hexagonal CoAuS2 in P63/mmc, No. 194 | r²SCAN | highest phonon frequency: 437 cm-1 | mean phonon frequency: 256 cm-1 | Debye temperature of the mean phonon frequency: 491 K | widest phonon gap: 0 cm-1 | zero point energy: 47.6 meV/atom | isochoric specific heat at 298 K: 0.268 J/(g K)
triclinic CuNi2TeO6 in P1, No. 1 | r2SCAN+U and HSE06 | strongest infrared line: 478 cm-1 | strongest infrared line's intensity: 982 km/mol | total infrared intensity: 5860 km/mol | highest polar longitudinal frequency: 730 cm-1
cubic GeF3 in Fm-3m, No. 225, n-type carriers | HSE06 with spin–orbit coupling | highest power factor over relaxation time (300 K): 12 ×10¹⁰ W/(m K² s) | highest power factor over relaxation time (600 K): 33 ×10¹⁰ W/(m K² s) | highest power factor over relaxation time (900 K): 56 ×10¹⁰ W/(m K² s)
KLaP4O12 in P21 | r²SCAN (remark: signs depend on the cell's orientation) | second-harmonic coefficient (d23): -0.37 pm/V | second-harmonic coefficient (d22): 0.29 pm/V | second-harmonic coefficient (d16): -0.08 pm/V | second-harmonic coefficient (d14): 0.04 pm/V
MgHgTe2 in R3m | HSE06 with spin–orbit coupling | undoped carriers of each sign (600 K): 5.8e+15 per cm³ | undoped carriers of each sign (900 K): 1.4e+17 per cm³
hexagonal TaIrGa in P-62m, No. 189 | r²SCAN | highest phonon energy: 30 meV
trigonal AlSiTe3 in P-31m, No. 162, at 600 K | r2SCAN+rVV10 | cubic forces at classical thermal displacements percent of harmonic: 24 | four phonon percent of heat carrying phonons scattering: 13 | tunnelling percent of conductivity: 8
rhombohedral Ca3RhO6 in R-3, No. 148 | r²SCAN | mean phonon frequency (Ca): 227 cm-1 | mean phonon frequency (Rh): 263 cm-1 | mean phonon frequency (O): 401 cm-1
Li2CeN2 in P-3m1 | r²SCAN | rms displacement along one axis at 0 K (Li): 0.085 Å | rms displacement along one axis at 0 K (Ce): 0.031 Å | rms displacement along one axis at 0 K (N): 0.061 Å
AgZn2WO6 in P1, at 300 K | r²SCAN | median free path (heat carriers): 18 nm | median speed (heat carriers): 2.2 km/s | median lifetime (heat carriers): 7.5 ps
orthorhombic Ca2CdAs2 in Cmc21, No. 36 | r2SCAN with spin–orbit coupling | undoped conductivity over relaxation time (900 K): 0.0012 ×10¹⁸ per Ω m s
MgCu2-type BaPd2 | r²SCAN | plasma energy: 2.0 eV | root mean square Fermi speed: 0.40 ×10⁶ m/s | coupling weighted logarithmic mean phonon energy: 8.4 meV | coupling weighted root mean square phonon energy: 10 meV | lambda times mean square phonon energy: 14 meV² | phonon energy below which half of lambda lies: 9.6 meV